Simulation summary

At the r²SCAN+rVV10 level, tetrakis(dimethylamido)zirconium adsorbed on a full inhibitor layer of (dimethylamino)trimethylsilane (bound by SiMe3(NMe2) + H* → SiC3H9* + C2H7N; 2.8 per nm²) on amorphous SiO2 film surface with an areal OH density of 4.1/nm² (1.45 nm² cell) (remark: one patch of a glass that a learned potential made; the slab has a lower form) shows a shortest distance from the molecule's H to an inhibitor's H of 2.18 Å, a height of the precursor's Zr above the undisturbed layer's top heavy atom of 1.8 Å and a net Bader charge of the adsorbed molecule of 0.02 e.

According to r²SCAN+rVV10, (2,4-dimethylpentadienyl)(ethylcyclopentadienyl)ruthenium adsorbed on a full inhibitor layer of acetylacetone (enol) (bound by Hacac → C5H7O2* + ½ H2; 3.4 per nm²) on bare (100) face of TiN (1.78 nm² cell) (remark: its electronic state is in doubt) has a shortest distance from the molecule's H to an inhibitor's H of 2.18 Å, a height of the precursor's Ru above the undisturbed layer's top heavy atom of 3.4 Å and a net Bader charge of the adsorbed molecule of 0.00 e.

At the r²SCAN+rVV10 level, bis(ethylcyclopentadienyl)ruthenium adsorbed on a full inhibitor layer of aniline (bound by aniline → C6H6N* + ½ H2; 2.0 per nm²) on bare Co(0001) (1.47 nm² cell) (remark: the inhibitors move aside, over an unknown barrier) shows a shortest distance from the molecule's H to an inhibitor's H of 2.00 Å, a height of the precursor's Ru above the undisturbed layer's top heavy atom of 2.9 Å and a net Bader charge of the adsorbed molecule of -0.02 e.

According to r²SCAN+rVV10, bis(cyclopentadienyl)dihydridomolybdenum adsorbed on a full inhibitor layer of butanethiol (bound by BuSH → C4H9S* + ½ H2; 5.9 per nm²), less one molecule per cell, on bare Mo(110) (1.54 nm² cell) has a shortest distance from the molecule's H to an inhibitor's H of 2.09 Å, a height of the precursor's Mo above the undisturbed layer's top heavy atom of 3.3 Å and a net Bader charge of the adsorbed molecule of 0.00 e.

At the r²SCAN+rVV10 level, (cyclopentadienyl)tris(dimethylamido)hafnium adsorbed on a full inhibitor layer of ethanol (bound by EtOH → C2H5O* + ½ H2; 5.7 per nm²) on bare Ru(0001) (1.57 nm² cell) shows a shortest distance from the molecule's H to an inhibitor's H of 2.23 Å, a height of the precursor's Hf above the undisturbed layer's top heavy atom of 3.6 Å and a net Bader charge of the adsorbed molecule of 0.01 e.

According to r²SCAN+rVV10, bis(ethylcyclopentadienyl)ruthenium adsorbed on a full inhibitor layer of aniline (bound by aniline + OH* → C6H6N* + H2O; 4.2 per nm²), less one molecule per cell, on amorphous HfO2 film surface with an areal OH density of 6.7/nm² (1.19 nm² cell) (remark: one patch of a glass that a learned potential made) has a shortest distance from the molecule's H to an inhibitor's H of 2.24 Å, a height of the precursor's Ru above the undisturbed layer's top heavy atom of 0.7 Å and a net Bader charge of the adsorbed molecule of -0.01 e.

At the r²SCAN+rVV10 level, bis(cyclopentadienyl)dimethylhafnium adsorbed on a full inhibitor layer of acetic acid (bound by AcOH → C2H3O2* + ½ H2; 7.4 per nm²) on clean W(110) surface (1.48 nm² cell) shows a shortest distance from the molecule's H to an inhibitor's H of 2.07 Å, a height of the precursor's Hf above the undisturbed layer's top heavy atom of 4.2 Å and a net Bader charge of the adsorbed molecule of 0.00 e.

At the r²SCAN+rVV10 level, (1-ethyl-1,4-cyclohexadiene)(ethylbenzene)ruthenium adsorbed on a full inhibitor layer of acetylacetone (enol) (bound by Hacac + NH2* → C5H7O2* + NH3; 3.4 per nm²) on amorphous Si3N4 with 4.3 NH2 and 4.3 NH per nm² (1.16 nm² cell) (remark: crowded by its periodic images; one patch of a glass that a learned potential made; the slab has a lower form) shows a shortest distance from the molecule's H to an inhibitor's H of 2.02 Å, a height of the precursor's Ru above the undisturbed layer's top heavy atom of 2.4 Å and a net Bader charge of the adsorbed molecule of 0.01 e.

At the r²SCAN+rVV10 level, (cyclopentadienyl)tris(dimethylamido)hafnium adsorbed on a full inhibitor layer of ethanethiol (bound by EtSH → C2H5S* + ½ H2; 6.1 per nm²), less one molecule per cell, on clean Cu(111) surface (1.48 nm² cell) shows a shortest distance from the molecule's H to an inhibitor's H of 2.10 Å, a height of the precursor's Hf above the undisturbed layer's top heavy atom of 2.4 Å and a net Bader charge of the adsorbed molecule of 0.00 e.

According to r²SCAN+rVV10, tetrakis(dimethylamido)hafnium adsorbed on a full inhibitor layer of (dimethylamino)trimethylsilane (bound by SiMe3(NMe2) + H* → SiC3H9* + C2H7N; 2.7 per nm²) on OH-terminated a-WO3 (4.1 OH/nm²) as a model for tungsten native oxide (1.46 nm² cell) (remark: one patch of a glass that a learned potential made) has a shortest distance from the molecule's H to an inhibitor's H of 2.05 Å, a height of the precursor's Hf above the undisturbed layer's top heavy atom of 1.8 Å and a net Bader charge of the adsorbed molecule of 0.02 e.

According to r²SCAN+rVV10, dicarbonyl(methylcyclopentadienyl)(nitrosyl)molybdenum adsorbed on a full inhibitor layer of acetylacetone (enol) (bound by Hacac + OH* → C5H7O2* + H2O; 3.6 per nm²), less one molecule per cell, on amorphous Al2O3 film surface with an areal OH density of 7.2/nm² (1.11 nm² cell) (remark: one patch of a glass that a learned potential made; the slab has a lower form) has a shortest distance from the molecule's H to an inhibitor's H of 2.18 Å, a height of the precursor's Mo above the undisturbed layer's top heavy atom of 1.8 Å and a net Bader charge of the adsorbed molecule of -0.01 e.